Simulation summary

diamond cubic elemental silicon, substitutional indium dopant neighboring a substitutional boron dopant, charge -1, spin 1/2, about C3v symmetry, nucleus: Si with 4 Si at 2.36 Å, 5.69 Å from the atom with the most spin, mean of 3 alike / hybrid DFT (HSE06) (remark: the isotropic part lacks core polarization) / isotropic ²⁹Si hyperfine parameter A$_{iso}$: -6.45 MHz / axial component b of the ²⁹Si hyperfine tensor (A∥ = a + 2b): -1.80 MHz